[MACE-MPA-0+D3(BJ) (machine-learned potential)] Mg2Ge2PBiAs2 (C2): heat of formation = -0.13 eV atom⁻¹
[DFT (r2SCAN)] C15 Co2Ti (#227): heat of formation = -0.15 eV atom⁻¹
[DFT (PBEsol)] AlGaSrS4 (#125): heat of formation = -1.34 eV atom⁻¹
[DFT (PBEsol)] CsO4I (F-43m) (remark: doubtful: two programs disagree under PBEsol): heat of formation = -0.76 eV atom⁻¹